Computed values

## Si-site P at the (011) twin boundary in the C54 phase of TiSi2, most stable site, one solute atom per 1.13 nm², with a the shortest axis and c the longest
r2SCAN results
nearest Si neighbor distance of the P solute: 2.46 angstrom
nearest Ti neighbor distance of the P solute: 2.50 angstrom
Bader partial charge of the P impurity atom: -1.19 e
Voronoi cell volume of the P solute: 14.2 Å3

## P in place of Mo at the MoSi2(110) (tetragonal) / TaN(0001) (WC-type, Ta-terminated) coincidence interface, optimal segregation site, A = 0.71 nm² per solute, coincidence lattice of 4:9 surface meshes, azimuthal rotation 0.1°, TaN strained by 2.8% and 2.5%
r2SCAN results
remark: an idealized interface, with no sites tried inside the TaN
nearest Si neighbor distance of the P solute: 2.31 angstrom
nearest Mo neighbor distance of the P solute: 2.60 angstrom
nearest Ta neighbor distance of the P solute: 2.69 angstrom
Bader partial charge of the P impurity atom: -1.37 e
Voronoi cell volume of the P solute: 14.7 Å3